{"compound": "clean β-Si3N4(10-10) surface", "system": "etch step HCl(g) → Cl (on 1 Si) + H (on 1 N) (HCl splitting its H-Cl bond, starting over Si and N), 1.32 nm² surface cell", "method": "rev-vdW-DF2//r²SCAN+rVV10", "remark": "not checked against measurements; other bonds change too", "E_product,min − E_reactants for the same dissociation, product bonding not necessarily as written [eV]": -4.01}